Computed values

Within r2SCAN+rVV10, ordered Sr0.25Ca0.75Se (#65) is found to have a constant-volume specific heat (Cv, 298 K) of 0.364 J/(g K).

Within r2SCAN+rVV10, strontium diiodide (#62) is found to have a constant-volume specific heat (Cv, 298 K) of 0.216 J/(g K).

Within r2SCAN, garnet-type Na1.5Li1.5ScF6 is found to have a constant-volume specific heat (Cv, 298 K) of 1.02 J/(g K).

Within r2SCAN+rVV10, Cd3BeTe4 (#215) is found to have a constant-volume specific heat (Cv, 298 K) of 0.221 J/(g K).

Within r2SCAN, RbAuO2 (#63) is found to have a constant-volume specific heat (Cv, 298 K) of 0.262 J/(g K).

α-lithium aluminium oxide was studied in r2SCAN, where its constant-volume specific heat (Cv, 298 K) equals 1.02 J/(g K).

rock-salt CaO (Fm-3m) was studied in r2SCAN, where its constant-volume specific heat (Cv, 298 K) equals 0.746 J/(g K).

Within r2SCAN, delafossite AgInO2 (R-3m) is found to have a constant-volume specific heat (Cv, 298 K) of 0.322 J/(g K).

K3Y2ScS6 (#12) was studied in r2SCAN+rVV10, where its constant-volume specific heat (Cv, 298 K) equals 0.522 J/(g K).

Within r2SCAN, BeGeN2 (#122) is found to have a constant-volume specific heat (Cv, 298 K) of 0.527 J/(g K).

Within r2SCAN, Na2Tl2B10O17 (#15) is found to have a constant-volume specific heat (Cv, 298 K) of 0.510 J/(g K).

Ba2ScInS5 (Cmc21) was studied in r2SCAN+rVV10, where its constant-volume specific heat (Cv, 298 K) equals 0.350 J/(g K).

Within r2SCAN+U, CuNi9O10 (#2) is found to have a constant-volume specific heat (Cv, 298 K) of 0.539 J/(g K).

CuMgP4O12 (#15) was studied in r2SCAN, where its constant-volume specific heat (Cv, 298 K) equals 0.699 J/(g K).

Within r2SCAN+U, MnMoF6 (#2) is found to have a constant-volume specific heat (Cv, 298 K) of 0.633 J/(g K).

Within r2SCAN, Nd2MoO4(SeO3)2 (P-1) is found to have a constant-volume specific heat (Cv, 298 K) of 0.407 J/(g K).